Task: estimate the DFT-PBE result for Pb on the Ta site in TaNbWP3 in #156 (1 in 4).
Answer: electronic density of states near the Fermi level (within about 0.4 eV) 0.444 states/eV per atom

Q: What does DFT-PBEsol give for Cu3NiZn4 in #139?
A: The electronic density of states near the Fermi level (within about 0.4 eV) is 0.332 states/eV per atom.

Q: What does DFT-PBE give for Cr on the Mn site in L12 MnNi3 (1 in 8)?
A: The electronic density of states near the Fermi level (within about 0.4 eV) is 1.060 states/eV per atom, the spin polarisation in the vicinity of the Fermi level is 8.91 %, the total magnetic moment per cell is 36 μB and the largest local spin magnetic moment μ_spin is 3.242 μB.

Q: What does DFT-r2SCAN give for a neutral Ta interstitial in TaSTe in I-4m2 (24-atom cell)?
A: The electronic density of states near the Fermi level (within about 0.4 eV) is 0.382 states/eV per atom.

Task: estimate the DFT (LDA) result for Ir2ZnSi2 in #164.
Answer: electronic density of states near the Fermi level (within about 0.4 eV) 0.308 states/eV per atom

Task: estimate the DFT-PBEsol result for B on the Si site (site 4 of 4) in ordered Sn0.5625Si0.4375 in #35 (7.14% B).
Answer: electronic density of states near the Fermi level (within about 0.4 eV) 0.124 states/eV per atom

Q: What does vdW-DF-cx give for a neutral Cr-site vacancy (7-fold site) in AuFeCr2Te6 in #146 (30-atom cell)?
A: The electronic density of states near the Fermi level (within about 0.4 eV) is 0.752 states/eV per atom, the spin polarisation in the vicinity of the Fermi level is -17.87 %, the total magnetic moment per cell is 20.16 μB and the largest local spin magnetic moment μ_spin is 3.383 μB.

Q: What does DFT (LDA) give for a neutral Ni-site vacancy (11-fold site) in Ni2P in #157 (27-atom cell)?
A: The electronic density of states near the Fermi level (within about 0.4 eV) is 0.551 states/eV per atom.

Q: What does DFT-r2SCAN give for HfTiVN3 in P3m1?
A: The electronic density of states near the Fermi level (within about 0.4 eV) is 0.506 states/eV per atom.

Task: estimate the DFT-r2SCAN result for Mg3Ni3As4 in #160.
Answer: electronic density of states near the Fermi level (within about 0.4 eV) 0.413 states/eV per atom

Task: estimate the DFT-PBE result for a neutral Nb-site vacancy in ordered Ta0.75Nb0.25C in #139 (32-atom cell).
Answer: electronic density of states near the Fermi level (within about 0.4 eV) 0.311 states/eV per atom

Q: What does DFT-PBE give for Co5AgPd in #11?
A: The electronic density of states near the Fermi level (within about 0.4 eV) is 1.022 states/eV per atom, the spin polarisation in the vicinity of the Fermi level is -69.06 %, the largest local spin magnetic moment μ_spin is 1.819 μB and the enthalpy of mixing ΔH_mix from the R-3m end members Co5Pd2 and Co5Ag2 is 6.015 meV/atom.